DFT results

- C$_{4}$H$_{6}$O$_{2}$Te$_{2}$ (P$\bar{1}$): RS-DDH+SOC calculated band gap 2.4 eV
- Fe3Mn (P2/m): BEEF-vdW energy of formation 0.1 eV/atom